Task: estimate the PBE0-D3(BJ) on r²SCAN+rVV10 geometries result for one CH4 molecule in organosilicate glass (SiCOH) with one methyl group to three Si (modelled as Si30C10O55H30) (at one cell's lowest site, centred 3.06 Å from the nearest atom of the undisturbed glass, closest contact H to H 2.83 Å) (remark: not checked against measurements; the glass is a bond-switching model).
Answer: incorporation energy E<sub>inc</sub> (free-gas reference, negative means bound) -0.32 eV

Task: estimate the HSE06 on r²SCAN geometries result for an interstitial Al in 42% H a-SiC:H (charge +1, Fermi level at the gap centre, ⟨lowest-energy site⟩ averaged over the simulation cells) (remark: not checked against measurements; the glass is a bond-switching model).
Answer: solution energy (atomic Al reference) -1.87 eV

Q: What does RPBE on r²SCAN geometries give for the Ta<sub>Al</sub> defect in ruthenium monoaluminide (RuAl) in Pm-3m (remark: not checked against measurements)?
A: The solution energy of Ta relative to bulk Ta and bulk Al is -0.46 eV.

Q: What does PBEsol on r²SCAN geometries give for Na interstitial in a-Cu<sub>50</sub>Ta<sub>50</sub> (optimized from starting points in the largest free-volume pockets, avg. over sites) (remark: not checked against measurements; a learned potential made the glass)?
A: The E<sub>sol</sub> (ref. bulk Na) is 2.51 eV.

Task: estimate the r²SCAN on r²SCAN+rVV10 geometries result for one Ne atom in TiO<sub>2</sub> in non-crystalline form (lowest-energy site in one cell, centered 2.27 Å from the nearest atom of the pristine glass, shortest contact Ne–O 2.43 Å) (remark: not checked against measurements; a learned potential made the glass).
Answer: incorporation energy E<sub>inc</sub> (free-gas reference, negative means bound) 0.36 eV

Task: estimate the DD-PBE0 on r²SCAN geometries result for K interstitial in a-MgAl<sub>2</sub>O<sub>4</sub> (charge +1, Fermi level at the gap centre, ⟨lowest-energy site⟩ averaged over the simulation cells) (remark: not checked against measurements; a learned potential made the glass).
Answer: solution energy (atomic K reference) -2.37 eV

Q: What does DFT (r2SCAN) give for the Cu<sub>Ta</sub> defect in tantalum disilicide (TaSi<sub>2</sub>) in P6<sub>2</sub>22 (chemical-potential range limited by precipitation of the pure elements or by vacancies forming spontaneously, without other compounds as competing phases) (remark: not checked against measurements)?
A: The heat of solution of bulk copper at the Ta-rich limit is 3.38 eV and the heat of solution of bulk copper at the Si-rich limit is 2.00 eV.

Q: What does PBEsol on r²SCAN geometries give for Mg interstitial in a-In<sub>2</sub>O<sub>3</sub> (charge +2, Fermi level at the gap centre, ⟨lowest-energy site⟩ averaged over the simulation cells) (remark: not checked against measurements; a learned potential made the glass)?
A: The E<sub>sol</sub> (ref. bulk Mg) is -5.21 eV and the solution energy (atomic Mg reference) is -6.92 eV.

Task: estimate the PBEsol on rescaled r²SCAN geometries result for H trapped at a vacancy of Zr in ZrSi2 in Cmcm (H next to 1 Si and 1 Zr, including the vacancy's formation, H taken from H2 gas, removed Zr referred to the pure element) (remark: not checked against measurements; it has a very soft mode at the vacancy, so its vibrations are rough).
Answer: solution energy including r2SCAN zero-point energy 4.16 eV

Task: estimate the r²SCAN+rVV10 on r²SCAN geometries result for Tl interstitial in a-Si<sub>3</sub>N<sub>4</sub> (charge +2, Fermi level at the gap centre, ⟨lowest-energy site⟩ averaged over the simulation cells) (remark: not checked against measurements; a learned potential made the glass; charge or spin leaves the guest in some cells; the guest binds to a flaw of the glass in some cells; the glass settled further in some cells).
Answer: E<sub>sol</sub> (ref. bulk Tl) 3.21 eV and solution energy (atomic Tl reference) 0.85 eV

Q: What does PBE0-D3(BJ) on r²SCAN+rVV10 geometries give for one H2 molecule in a-SiO<sub>2</sub> (normal density, bond-switching model) (lowest-energy site in one cell, centered 2.83 Å from the nearest atom of the pristine glass, shortest contact H–O 2.53 Å) (remark: not checked against measurements; the glass is a bond-switching model)?
A: The incorporation energy E<sub>inc</sub> (free-gas reference, negative means bound) is -0.14 eV.

Task: estimate the RPBE on r²SCAN geometries result for Ge on Ti's site in TiSi2 in Fddd (remark: not checked against measurements).
Answer: solution energy of Ge relative to bulk Ge and bulk Ti 4.49 eV

Task: estimate the r²SCAN on r²SCAN+rVV10 geometries result for one NO molecule in hydrogenated amorphous silicon carbonitride (a-SiCN:H, 21 at.% H, Si<sub>46</sub>N<sub>32</sub>C<sub>26</sub>H<sub>28</sub> cell) (lowest-energy site in one cell, centered 2.41 Å from the nearest atom of the pristine glass, shortest contact N–H 2.19 Å) (remark: not checked against measurements; the glass is a bond-switching model; the search can miss sites where the gas takes an electron or reacts; for the intact gas, which may also react with the glass).
Answer: incorporation energy E<sub>inc</sub> (free-gas reference, negative means bound) -0.12 eV

Q: What does PBEsol on rescaled r²SCAN geometries give for C bound to the Co vacancy in cobalt monoaluminide (CoAl) in Pm-3m (relative to the vacancy-free host, C adjacent to 1 Co and 4 Al, CH<sub>4</sub> as C source and H<sub>2</sub> as by-product, pure Co as reservoir for the removed Co) (remark: not checked against measurements; run without spin, though r2SCAN would give the crystal moments)?
A: The solution energy E<sub>sol</sub> excluding zero-point energy is 5.54 eV and the solution energy including r2SCAN zero-point energy is 4.98 eV.

Task: estimate the HSE06 on r²SCAN geometries result for Li interstitial in a-ZrO<sub>2</sub> (charge +1, Fermi level at the gap centre, ⟨lowest-energy site⟩ averaged over the simulation cells) (remark: not checked against measurements; a learned potential made the glass).
Answer: solution energy (atomic Li reference) -4.52 eV

Q: What does DFT (r2SCAN) give for the Ni<sub>B</sub> defect in titanium diboride (TiB<sub>2</sub>) in P6/mmm (remark: not checked against measurements; may not be converged with the cell's size)?
A: The solution energy of Ni relative to bulk Ni and bulk B is 2.95 eV.

Q: What does PBEsol on r²SCAN geometries give for the Au<sub>i</sub> defect in AlTiN<sub>2</sub> in I4<sub>1</sub>/amd (alloy with ordered site occupancies) (remark: not checked against measurements)?
A: The dissolution energy of Au, referenced to bulk Au is 11.69 eV.

Q: What does r²SCAN+rVV10 on rescaled r²SCAN geometries give for H bound to the Ti vacancy in TiRu in Pm-3m (H coordinated by 2 Ru and 2 Ti, vacancy formation energy included, H referenced to H<sub>2</sub> gas and removed Ti to elemental Ti) (remark: not checked against measurements; it has a very soft mode at the vacancy, so its vibrations are rough)?
A: The solution energy including r2SCAN zero-point energy is 3.56 eV.

Task: estimate the DFT (r2SCAN) result for interstitial N in IrSi in Pnma (most stable site, N next to 1 Si and 3 Ir, N taken from NH3 with release of H2) (remark: not checked against measurements).
Answer: solution energy E<sub>sol</sub> excluding zero-point energy 2.75 eV and ZPE-corrected solution energy 2.35 eV

Task: estimate the r²SCAN on r²SCAN+rVV10 geometries result for one CO molecule in phosphosilicate glass (PSG) with P:Si = 1:8 (Si<sub>32</sub>P<sub>4</sub>O<sub>74</sub> model) (lowest-energy site in one cell, centered 2.93 Å from the nearest atom of the pristine glass, shortest contact C–O 2.82 Å) (remark: not checked against measurements; the glass is a bond-switching model).
Answer: incorporation energy E<sub>inc</sub> (free-gas reference, negative means bound) -0.04 eV

Q: What does PBEsol on r²SCAN geometries give for Al interstitial in a-Ta<sub>75</sub>Si<sub>25</sub> (optimized from starting points in the largest free-volume pockets, avg. over sites) (remark: not checked against measurements; a learned potential made the glass)?
A: The E<sub>sol</sub> (ref. bulk Al) is 1.00 eV.

Q: What does DFT (r2SCAN) give for the Ru<sub>Cu</sub> defect in copper (Cu) in Fm-3m (remark: not checked against measurements)?
A: The dissolution energy of Ru, referenced to bulk Ru is 1.04 eV.

Task: estimate the DFT (r2SCAN) result for the Ni<sub>Ta</sub> defect in ditantalum carbide (Ta<sub>2</sub>C) in P-3m1 (remark: not checked against measurements).
Answer: solution energy of Ni relative to bulk Ni and bulk Ta 2.96 eV

Q: What does r²SCAN+rVV10 give for one Cl2 molecule in a-C:H with 36 at.% H (modeled as C<sub>96</sub>H<sub>54</sub>) (lowest-energy site in one cell, centered 1.62 Å from the nearest atom of the pristine glass, shortest contact Cl–H 2.01 Å) (remark: not checked against measurements; the glass is a bond-switching model; for the intact gas, which may also react with the glass)?
A: The incorporation energy E<sub>inc</sub> (free-gas reference, negative means bound) is 1.59 eV and the ZPE correction to E<sub>sol</sub> is 0.04 eV.